Formula  Space group  System  Functional  Result
Ba-Sr-Cd compound BaSrCd2  No. 225  wavelength: 633, thickness: 10  DFT (PBE)  lowest plasma energy E_p over electric-field directions 3.89 eV; R(633 nm) 62 %; localised surface plasmon Q factor (−ε_1/ε_2) for 633 nm light 0.69; L* colour parameter 86; a* value -11; b* 11
yttrium bismuth telluride YBiTe  No. 129  wavelength: 633, thickness: 10  DFT (PBE)  lowest plasma energy E_p over electric-field directions 1.21 eV; R(633 nm) 36 %; localised surface plasmon Q factor (−ε_1/ε_2) for 633 nm light 0.00; L* colour parameter 70; a* value -4; b* -6
sodium barium oxide NaBa2O  No. 67  wavelength: 633, thickness: 10  r2SCAN+rVV10  lowest plasma energy E_p over electric-field directions 2.11 eV; intermediate principal plasma energy normalized to the largest 0.90; width of the transparency window above the lowest plasmon 0.76 eV; R(633 nm) 60 %; localised surface plasmon Q factor (−ε_1/ε_2) for 633 nm light 1.37; L* colour parameter 74
BaMg2CoH8  P-3m1  -  r2SCAN+rVV10  lowest plasma energy E_p over electric-field directions 2.75 eV; α_sol (flat surface) 67 %; localised surface plasmon Q factor (−ε_1/ε_2) for 633 nm light 0.00; R(633 nm) 10 %; visible light transmittance of a film 10 nm thick 93 %; reflectivity difference ΔR between polarisations at λ = 633 nm 24 points
Li-Cu-Cd compound Li6Cu8Cd15  No. 166  wavelength: 633, thickness: 10  r2SCAN meta-GGA  lowest plasma energy E_p over electric-field directions 7.05 eV; intermediate principal plasma energy normalized to the largest 1; R(633 nm) 86 %; localised surface plasmon Q factor (−ε_1/ε_2) for 633 nm light 3.13; L* colour parameter 86; a* value 9
PtBr2F  Immm  -  r2SCAN meta-GGA  lowest plasma energy E_p over electric-field directions 1.53 eV; α_sol (flat surface) 55 %; localised surface plasmon Q factor (−ε_1/ε_2) for 1550 nm light 3.05; R(1550 nm) 40 %; reflectivity difference ΔR between polarisations at λ = 1550 nm 82 points
ZrBr2Cl  Cmcm  wavelength: 633, thickness: 10  r2SCAN+rVV10  lowest plasma energy E_p over electric-field directions 0.25 eV; photon energy at which transitions between bands give an ε2 of 1 3.97 eV; width of the transparency window above the lowest plasmon 2.69 eV; localised surface plasmon Q factor (−ε_1/ε_2) for 633 nm light 0.00; width of the photon-energy range with indefinite permittivity 1.80 eV
calcium yttrium telluride CaY3Te4  No. 221  -  r2SCAN meta-GGA  lowest plasma energy E_p over electric-field directions 4.94 eV; α_sol (flat surface) 50 %; localised surface plasmon Q factor (−ε_1/ε_2) for 633 nm light 0.26; R(633 nm) 26 %; visible light transmittance of a film 10 nm thick 88 %
potassium silver chloride K2Ag2Cl  No. 123  -  r2SCAN meta-GGA  lowest plasma energy E_p over electric-field directions 0.88 eV; α_sol (flat surface) 38 %; localised surface plasmon Q factor (−ε_1/ε_2) for 633 nm light 4.23; R(633 nm) 69 %; visible light transmittance of a film 10 nm thick 86 %
sodium magnesium phosphide Na2MgP  No. 129  -  r2SCAN+rVV10  lowest plasma energy E_p over electric-field directions 0.52 eV; α_sol (flat surface) 66 %; localised surface plasmon Q factor (−ε_1/ε_2) for 633 nm light 0.00; R(633 nm) 26 %; visible light transmittance of a film 10 nm thick 48 %; reflectivity difference ΔR between polarisations at λ = 633 nm 33 points
Sr-In-Al compound Sr2In5Al  No. 123  wavelength: 532, thickness: 10  DFT (PBEsol)  lowest plasma energy E_p over electric-field directions 6.06 eV; R(532 nm) 83 %; localised surface plasmon Q factor (−ε_1/ε_2) for 532 nm light 2.10; L* colour parameter 93; a* value -1; b* 3
tantalum chromium boride Ta2CrB6  No. 191  wavelength: 633, thickness: 10  DFT (PBEsol)  lowest plasma energy E_p over electric-field directions 5.46 eV; intermediate principal plasma energy normalized to the largest 0.85; R(633 nm) 63 %; localised surface plasmon Q factor (−ε_1/ε_2) for 633 nm light 0.41; L* colour parameter 80; a* value 3
barium rhodium tin antimonide BaRhSn2Sb  No. 107  wavelength: 633, thickness: 10  DFT (PBEsol)  lowest plasma energy E_p over electric-field directions 3.31 eV; R(633 nm) 53 %; localised surface plasmon Q factor (−ε_1/ε_2) for 633 nm light 0.00; L* colour parameter 79; a* value -4; b* 3
Pd-Al compound Pd3Al  No. 63  wavelength: 532, thickness: 10  DFT (PBEsol)  lowest plasma energy E_p over electric-field directions 4.42 eV; R(532 nm) 57 %; localised surface plasmon Q factor (−ε_1/ε_2) for 532 nm light 0.34; L* colour parameter 80; a* value 0.00; b* 4
Mg2PdIn2  P4/mmm  -  r2SCAN+rVV10  lowest plasma energy E_p over electric-field directions 5.44 eV; intermediate principal plasma energy normalized to the largest 1
rhenium tin phosphide ReSn2P2  No. 187  wavelength: 633, thickness: 10  DFT (PBEsol)  lowest plasma energy E_p over electric-field directions 2.95 eV; R(633 nm) 62 %; localised surface plasmon Q factor (−ε_1/ε_2) for 633 nm light 0.14; L* colour parameter 82; a* value 2; b* 2
LiPt2Zn  P4/mmm  wavelength: 633, thickness: 10  r2SCAN meta-GGA  lowest plasma energy E_p over electric-field directions 6.74 eV; R(633 nm) 67 %; localised surface plasmon Q factor (−ε_1/ε_2) for 633 nm light 0.52; L* colour parameter 85; a* value 0.00; b* 3
CaMgIn  P-62m  wavelength: 300, thickness: 10  DFT (PBEsol)  lowest plasma energy E_p over electric-field directions 1.18 eV; intermediate principal plasma energy normalized to the largest 0.21; R(300 nm) 60 %; localised surface plasmon Q factor (−ε_1/ε_2) for 300 nm light 1.11; L* colour parameter 84; a* value 2
nickel zinc germanide Ni4Zn3Ge5  No. 215  wavelength: 633, thickness: 10  DFT (PBEsol)  lowest plasma energy E_p over electric-field directions 6.56 eV; intermediate principal plasma energy normalized to the largest 1; R(633 nm) 57 %; localised surface plasmon Q factor (−ε_1/ε_2) for 633 nm light 0.27; L* colour parameter 80; a* value 0.00
Ba2TlTeO6  No. 225  -  r2SCAN meta-GGA  lowest plasma energy E_p over electric-field directions 3.13 eV; α_sol (flat surface) 69 %; visible light transmittance of a film 200 nm thick 6 %
sodium tungsten oxide NaW2O6  No. 123  -  r2SCAN meta-GGA  lowest plasma energy E_p over electric-field directions 4.51 eV; α_sol (flat surface) 41 %; localised surface plasmon Q factor (−ε_1/ε_2) for 633 nm light 1.59; R(633 nm) 58 %; visible light transmittance of a film 10 nm thick 98 %; reflectivity difference ΔR between polarisations at λ = 633 nm 1 points
ZrHfBI2  No. 156  wavelength: 633, thickness: 10  r2SCAN meta-GGA  lowest plasma energy E_p over electric-field directions 0.73 eV; width of the transparency window above the lowest plasmon 0.00 eV; R(633 nm) 30 %; localised surface plasmon Q factor (−ε_1/ε_2) for 633 nm light 0.00; L* colour parameter 53; a* value 13
orthorhombic yttrium barium cuprate  -  wavelength: 633, thickness: 10  DFT (PBEsol)  lowest plasma energy E_p over electric-field directions 0.86 eV; intermediate principal plasma energy normalized to the largest 0.76; R(633 nm) 25 %; localised surface plasmon Q factor (−ε_1/ε_2) for 633 nm light 0.00; L* colour parameter 55; a* value 3
Mg-Ti-Pt compound MgTiPt2  No. 225  wavelength: 633, thickness: 10  DFT (PBEsol)  lowest plasma energy E_p over electric-field directions 5.35 eV; intermediate principal plasma energy normalized to the largest 1; R(633 nm) 48 %; localised surface plasmon Q factor (−ε_1/ε_2) for 633 nm light 0.00; L* colour parameter 75; a* value 0.00
TiMo2AlC2  P63/mmc  wavelength: 633, thickness: 10  DFT (PBEsol)  lowest plasma energy E_p over electric-field directions 2.40 eV; intermediate principal plasma energy normalized to the largest 1; R(633 nm) 48 %; localised surface plasmon Q factor (−ε_1/ε_2) for 633 nm light 0.00; L* colour parameter 74; a* value 2
CaRhO3  Cmcm  wavelength: 633, thickness: 10  DFT (PBEsol)  lowest plasma energy E_p over electric-field directions 0.34 eV; R(633 nm) 30 %; localised surface plasmon Q factor (−ε_1/ε_2) for 633 nm light 0.00; L* colour parameter 62; a* value -1; b* 0.00
BaCdSbP  P4/nmm  wavelength: 633, thickness: 10  DFT (PBEsol)  lowest plasma energy E_p over electric-field directions 0.47 eV; R(633 nm) 33 %; localised surface plasmon Q factor (−ε_1/ε_2) for 633 nm light 0.00; L* colour parameter 66; a* value -1; b* -6
calcium scandium sulfide CaScS2  No. 166  -  r2SCAN meta-GGA  lowest plasma energy E_p over electric-field directions 3.53 eV; α_sol (flat surface) 56 %; localised surface plasmon Q factor (−ε_1/ε_2) for 633 nm light 0.20; R(633 nm) 28 %; visible light transmittance of a film 10 nm thick 83 %; reflectivity difference ΔR between polarisations at λ = 633 nm 5 points
Sr-In-Al compound SrInAl  No. 62  wavelength: 300, thickness: 10  DFT (PBE)  lowest plasma energy E_p over electric-field directions 2.41 eV; R(300 nm) 63 %; localised surface plasmon Q factor (−ε_1/ε_2) for 300 nm light 1.17; L* colour parameter 84; a* value 2; b* -3
Os2O5Cl2  I4/mmm  -  r2SCAN meta-GGA  lowest plasma energy E_p over electric-field directions 0.69 eV; α_sol (flat surface) 43 %; visible light transmittance of a film 20 nm thick 35 %
Hf2Sc2N2S3  No. 166  wavelength: 633, thickness: 10  r2SCAN meta-GGA  lowest plasma energy E_p over electric-field directions 0.63 eV; intermediate principal plasma energy normalized to the largest 1; R(633 nm) 29 %; localised surface plasmon Q factor (−ε_1/ε_2) for 633 nm light 0.00; L* colour parameter 58; a* value 0.00
thallium tantalum selenide TlTaSe2  No. 187  -  r2SCAN+rVV10  lowest plasma energy E_p over electric-field directions 2.99 eV; α_sol (flat surface) 58 %; localised surface plasmon Q factor (−ε_1/ε_2) for 633 nm light 0.00; R(633 nm) 33 %